DFT results

| formula | case | method | remark | result |
|---|---|---|---|---|
| surface reaction SiHF* → SiF* + H* on the Si-terminated IrSi(011) surface (axes b < a < c) | - | rev-vdW-DF2 | not checked against measurements | reaction energy with each species adsorbed separately 0.08 eV |
| 4H-silicon carbide | Fe_{Si} defect, 4H phase, 1×10^20 cm^-3 neutral defects on hexagonal Si sites, average over crystal directions | PBEsol (partly with r2SCAN force constants) + T-matrix and Boltzmann transport | the same calculation in r2SCAN missed its lab check; from a small supercell, whose images affect the defect strongly | suppression of the phonon thermal conductivity at 300 K 44 %; defect-induced thermal resistivity at 300 K 1.9 m K/kW |
| free-standing (101) slab of tetragonal (P42/nmc) ZrO2 with 3 cation layers | each surface loses 4 O per 45 Å² cell and gains 2 F per O lost, hkl referred to a 3.6 × 3.6 × 5.2 Å cell | PBEsol on r2SCAN+rVV10 geometries | not checked against measurements | energy of the uncleaved crystal above the bulk monoclinic phase (space group P21/c) 78.7 meV per cation |
| amorphous oxide of In and Zn in the atomic ratio 1:1 | Zn atom (bonded to 4 O; 2.88 Å from the defect) at interstitial H (charge -1; as a hydroxyl; nearest metals Zn at 2.4 Å, Zn at 2.6 Å, Zn at 2.7 Å, Zn at 2.7 Å and Zn at 2.9 Å) | HSE06 on r2SCAN geometries | such values missed their lab check; a learned potential made the glass; it may ionize in a larger cell; metals trap two of the electrons, and in HSE06 such forms are almost never as stable as charge +1; includes a lasting rearrangement of the glass | ⁶⁷Zn quadrupolar coupling constant C_Q -16.7 MHz |